Simulation summary

Compound  Symmetry  System  Method  Total hafnium spin population [electrons]  Total lutetium spin population [electrons]  Total oxygen spin population [electrons]
monoclinic HfO2  P21/c  Lu on Hf's site next to a vacancy of O, charge 0, spin 1/2, on the O site with 3 Hf at a mean 2.08 Å, about C1 symmetry  DD-PBE0 on HSE06 geometries  0.52  0.15  0.33